First-principles data

crystal & case & functional & remark & result \\
\hline
Nb substituting for Te in free-standing monolayer 2H-MoTe2 & - & HSE06 & a lower bound, as the guest's own compounds aren't counted; not checked against measurements & formation energy when neutral (Mo-rich, with Nb from bcc Nb) 2.60 eV; formation energy when neutral (Te-rich, with Nb from bcc Nb) 3.10 eV \\
C vacancy near the interface of nitrided SiO2 on the polar faces of 4H-SiC & 3.2 Å into the 4H-SiC from interface 2, the C face, (000-1), of 4H-SiC against nitrided SiO2, at a site bonded to 4 Si & TASK & one site in one model; includes a wider rearrangement of the stack; the carrier is trapped on other atoms nearby; involves a charge that breaks a bond of the interface's own; the same calculation in HSE06 missed its lab check & effective correlation energy U (charge 0) 1.43 eV; effective correlation energy U (charge -1) 0.59 eV \\